Calculated properties

Calculations on a La–C defect pair (La<sub>Al</sub>–C<sub>Al</sub>) in alpha-Al<sub>2</sub>O<sub>3</sub> (charge -1, atom: O with 1 C at 1.38 Å, 2 Al at 1.95 Å and 1 La at 2.20 Å, 1.4 Å from the defect) with r2SCAN meta-GGA yield a net Bader charge on O in the ground state of -1.45 e and a defect-induced change in the Bader charge on oxygen of 0.22 e.
Calculations on zinc blende ZnO doped with Ce on 2.08% of cation sites, charge-compensated by cation vacancies on 2.08% of cation sites (zero external stress, random alloy modelled by one Zn<sub>46</sub>CeO<sub>48</sub> SQS) with HSE06 on r2SCAN+rVV10 geometries (remark: not checked against measurements) yield a valence band edge relative to the wurtzite VBM, with levels aligned at the anions of -0.06 eV and a LUMO level relative to the wurtzite phase's LUMO, aligned at the anions of -0.09 eV.
With HSE06 hybrid DFT, we obtain for an interstitial Fe atom (Fe<sub>i</sub>) in zinc-blende GaAs (F-43m, No. 216) (total magnetic moment 4 μB for q = +2 and 3 μB for q = +1, metastable configuration at q = +2) (remark: such values missed their lab check) an emission FWHM at 0 K for electron capture in charge state +2 of 0.11 eV.
With r2SCAN+rVV10, we obtain for the band of the bend of SiH bonded to Ge and two Si (2 modes per cell) beside the reacting site before the step Si2H6(g) → Si2H5* + H* (at two bonded surface atoms (bare Si and bare Ge)) on otherwise H-terminated Si(110) (supercell cross-section 1.3 nm²) (remark: not checked against measurements) an infrared band strength per cell for out-of-plane polarisation of 1.3 km/mol.
Calculations on the gas-phase dissociative ionization e⁻ + V(NtBu)I3 → V(NtBu)I2 + I⁺ + 2 e⁻ with ωB97M-V//ωB97X-D3(BJ) (remark: not checked against measurements; far from the other functionals; the double hybrid and the other functionals disagree; includes a large, rough spin-orbit shift) yield a reaction threshold energy from thermochemistry at 0 K of 12.14 eV.
Calculations on C on O's site next to Ga on Hf's site in HfZrO4 (Pc) (polar orthorhombic phase, Hf and Zr in alternate (001) planes, charge 0, spin 1/2, on the O site with 2 Hf and 1 Zr at a mean 2.11 Å, about C1 symmetry, nucleus: Ga with 3 O at 1.83 to 1.97 Å and 1 C at 1.90 Å, part of the defect, 1.9 Å from the atom with the most spin) with PBEsol on HSE06 geometries (remark: this charge is never the stable one; the isotropic part lacks core polarization) yield an isotropic hf interaction constant a of ⁶⁹Ga of -208 MHz and an axial hyperfine coupling constant b of ⁶⁹Ga (with A∥ = a + 2b) of 7.52 MHz.
With rev-vdW-DF2, we obtain for Si<sub>2</sub>H<sub>6</sub>(ads) on Cl-precovered Ru(0001) with an Cl areal density of 5.9 × 10^14 cm⁻² (cell cross-section 1.02 nm^2) (remark: this method missed its lab check on clean surfaces; an adsorbate has partly split; it may split as it lands) an E<sub>ads</sub> (negative if bound) of -2.77 eV.
Calculations on an Al antisite on the As site (Al<sub>As</sub>) in zinc-blende AlAs (net magnetization 2 μB (q = 0), 1 μB (q = -1)) with HSE06 hybrid DFT yield a generalized coordinate change ΔQ, charge states 0/-1 of 2.85 amu^½ Å and a ΔR<sub>max</sub> between charge states 0 and -1 of 0.20 Å.
With HSE06-D3(BJ)//r2SCAN+rVV10, we obtain for the reaction N-H* + HfI4 → N-HfI3* + HI (first ligand exchange) on β-Si<sub>3</sub>N<sub>4</sub>(0001) bearing 6.0 NH<sub>2</sub> groups and 6.0 NH groups per nm² (periodic surface cell, 1.50 nm²) (remark: r2SCAN+rVV10 missed its lab check on barriers; a lower path may exist) an energy barrier measured from the adsorbed state of 0.47 eV.
Calculations on a Si–F defect pair (Si<sub>C</sub>–F<sub>C</sub>) in 4H-SiC (ground-state structure at each charge state q) with HSE06 hybrid DFT (remark: not checked against measurements) yield a lowest of the three principal elastic dipole components, charge +1, Fermi level pinned to the VBM (positive = lattice dilation) of 10.7 eV, an elastic dipole P<sub>mid</sub> (intermediate eigenvalue, positive for outward expansion of the crystal), charge +1, E<sub>F</sub> = VBM of 27.0 eV and a highest principal component of the elastic dipole tensor, P<sub>max</sub> (charge state +1, Fermi level at the valence band maximum, positive for expansion of the host) of 41.8 eV.
With RPBE//rev-vdW-DF2, we obtain for the reaction MoCp(CO)2(NO)* → Mo(cyclo[CCHCHCHCH])(CO)2(NO)* + H* on Mo(110) precovered with 9.1 CO per nm² (cell cross-section 1.75 nm^2) (remark: the barrier may be too high, as the path starts above the reactants' lowest state; the layer rearranges into a higher form than its reference, and a lower one may exist) an E<sub>TS</sub>(covered) − E<sub>TS</sub>(clean), both relative to the gas phase of 3.16 eV.
With r2SCAN meta-GGA, we obtain for the recoil ejection of GeO from the surface of clean Ge(100)-p(2×2) buckled-dimer surface after addition of 1.6 O atoms per nm² (outward normal recoil on the GeO moiety as a whole, bridging ligands shared with neighbours included, surface coordination 3 Ge-Ge/1 Ge-O/1 O-Ge, Ge 0.82 Å down from the highest atom, 1.28 nm² surface cell, 0 K) (remark: Bader's method divides the host's own bonds unreliably) a QTAIM charge of the kicked Ge atom prior to the kick of 0.91 e and an avg. Bader charge (bonded Ge neighbors, pre-kick) of 0.33 e.
With HSE06 hybrid DFT, we obtain for an O interstitial near where Al<sub>2</sub>O<sub>3</sub> meets the (0001) face of GaN (0.1 Å into the amorphous Al2O3 from interface 2, the N face, (000-1), of GaN against Al2O3, bonded to 3 Al at charge 0, bonded to 3 Al at charge -2) (remark: one site in one model; a metastable level; includes a wider rearrangement of the stack; the defect moves or rebonds away from this site; not converged with the cell's size; its depth differs with its charge; this method missed its lab check; includes rebonding) an offset ΔQ of the potential energy minima in the configuration coordinate diagram, 0/-1 of 17.7 amu^½ Å.
With DFT (PBEsol), we obtain for the band of the Al-N stretch of NH2 bonded to Al (one mode per cell) at the reacting site after the step N-H* + SiMe3(NMe2) → N-SiMe3* + HNMe2 on AlN(10-10), with one NH2 on each top Al and one H on each top N (0.9 nm² cell) (remark: the product may have lower forms) a band position (harmonic approximation) of 707 cm-1.
With HSE06 hybrid DFT, we obtain for an In atom (bonded to 1 H at 1.92 Å and 5 O at 2.06 to 2.40 Å; bonded to the added H; 6.3 Å into the amorphous InGaZnO4 from the interface) at an O vacancy with added 2 H (charge +2; 6.8 Å into the amorphous InGaZnO4 from the interface) in a stack of amorphous Al<sub>2</sub>O<sub>3</sub> on an amorphous InGaZnO<sub>4</sub> substrate (remark: one small model of the interface; includes a wider rearrangement of the stack; atoms move off their sites) a q<sub>IAO</sub>(In) in the ground state of 1.12 e.
Calculations on gaseous BBr2(SH) (name: dibromo(sulfanyl)borane) with binary-encounter-Bethe (BEB) theory on G0W0 levels//ωB97X-D3(BJ) (remark: not checked against measurements) yield a Maxwellian electron-impact ionization rate coefficient at T<sub>e</sub> = 2 eV of 4e-16 m³/s, a Maxwellian electron-impact ionization rate coefficient at T<sub>e</sub> = 3 eV of 3.4e-15 m³/s, a Maxwellian electron-impact ionization rate coefficient at T<sub>e</sub> = 5 eV of 2.2e-14 m³/s and a Maxwellian electron-impact ionization rate coefficient at T<sub>e</sub> = 10 eV of 1.1e-13 m³/s.
With DFT-LDA, we obtain for the antipolar Pbca phase of HfO<sub>2</sub> with Ca and Mo substituted on 3.12% and 3.12% of the cation sites, respectively (zero external stress, random alloy modelled by one Hf<sub>30</sub>CaMoO<sub>64</sub> SQS) (remark: not checked against measurements) a computed band gap (counting any defect levels) of 1.84 eV.
Calculations on an O atom (neighbours In at 2.14 Å (which has 4 O), In at 2.21 Å (3 O), In at 2.23 Å (5 O), In at 2.28 Å (6 O); 3.11 Å from the defect) at an O vacancy with one H 2.2 Å away (charge 0; as H on metal; the missing O was bonded to 2 In and 1 Ga; the metals nearest to the vacant site are In at 1.7 Å, Ga at 1.9 Å, In at 2.9 Å, Zn at 3.2 Å and In at 3.4 Å) in a-In–Ga–Zn–O with cation ratio In:Ga:Zn = 3:1:1 with r2SCAN meta-GGA (remark: not checked against measurements; a learned potential made the glass; it may ionize in a larger cell; this form is never the stable one in HSE06) yield a ¹⁷O isotropic hfcc of -44.2 MHz, a smallest-magnitude principal component of the oxygen-17 hyperfine interaction of -39.7 MHz, an intermediate-magnitude principal value of the ¹⁷O hyperfine tensor of -39.9 MHz and a principal ¹⁷O HFCC (largest in magnitude) of -52.9 MHz.
With HSE06 hybrid DFT, we obtain for an As-for-O substitution (As<sub>O</sub>) in monoclinic ZrO<sub>2</sub> (O site with Zr coordination number 4 and average bond distance 2.21 Å, supercell moment 0 μB for charge +3, 1 μB for charge +2, metastable atomic arrangement for charge +2) (remark: it has rearranged away from the named sites; one charge is never the lowest (negative U); from an extrapolated curve; such barriers missed their lab check, and real ones can be far lower) a ΔE<sub>b</sub> for electron capture, q = +3 (classical, from potential energy curves along the configuration coordinate) of 0.01 eV and a Marcus barrier for electron capture in charge state +3 of 0.00 eV.
With binary-encounter-Bethe (BEB) theory on G0W0 levels//ωB97X-D3(BJ), we obtain for gaseous W(CO)4(NCMe) (name: (acetonitrile)tetracarbonyltungsten) (remark: not checked against measurements) a total electron ionization (EI) cross-section maximum of 24.6 Å² and an electron ionization (EI) cross-section peak energy of 82 eV.
Calculations on the tetragonal (P42/nmc) phase of ZrO<sub>2</sub> doped with Ga on 6.25% of cation sites, with 1.56% of the O sites vacant for charge compensation (Zr<sub>30</sub>Ga<sub>2</sub>O<sub>63</sub> SQS supercell, one configuration, matched to the polar phase's (111) plane at -1% biaxial strain, own lowest-energy orientation) with r2SCAN+rVV10 (remark: this method missed its lab check; the polar phase is strongly distorted) yield an energy difference from the polar Pca2_1 film, E − E<sub>film</sub>(Pca2_1) of -11.9 meV per formula unit.
With r2SCAN-D4//ωB97X-D3(BJ), we obtain for the gas-phase ion-pair formation e⁻ + Mo(PMe3)2 → Mo(PMe3)⁻ (as loosely held pieces) + PMe3⁺ + e⁻ (remark: not checked against measurements) a reaction threshold energy from thermochemistry at 0 K of 8.15 eV.
With transition-state theory on HSE06-D3(BJ)//r2SCAN+rVV10 with a ωB97M-V cluster correction, we obtain for the reaction O-WCl4* + BH3 → O-WHCl3* + BH2Cl (ligand swap with a co-reactant; following O-H* + WCl5 → O-WCl4* + HCl; the grafted W is bonded to one O and one OH of the surface) on SiO<sub>2</sub>(101) surface (α-cristobalite) bearing 4.9 OH/nm² as single silanols (periodic surface cell, 1.63 nm²) (remark: not checked against measurements; a lower path may exist; the products lie above the transition state) a log10 of the rate constant in s⁻¹ from the adsorbed state at 100 °C of 6.8, a log10 of the rate constant in s⁻¹ from the adsorbed state at 200 °C of 8.4, a log10 of the rate constant in s⁻¹ from the adsorbed state at 300 °C of 9.5 and a log10 of the rate constant in s⁻¹ from the adsorbed state at 400 °C of 10.2.
With r2SCAN ΔSCF on HSE06 geometries, we obtain for a Si atom (bonded to 3 O at 1.62 to 1.65 Å and 1 Si at 2.42 Å; 1.6 Å from the defect's centre; 2.6 Å into the amorphous SiO2 from the Si/SiO2 interface at the channel's lower face) at an O vacancy (charge 0; 2.3 Å into the amorphous SiO2 from the SiO2/Hf0.5Zr0.5O2 interface nearest the channel's lower face) in a stack of film of Hf<sub>0.5</sub>Zr<sub>0.5</sub>O<sub>2</sub> on SiO<sub>2</sub>-covered Si(001) (remark: atoms' shifts narrowly missed their lab check; one small model of the interface; includes a wider rearrangement of the stack; the frozen core made Si's shifts 12% too large in test molecules; includes this model's interface dipole) a Si 2p binding energy minus its mean over interior atoms of the silicon without the defect of 2.99 eV.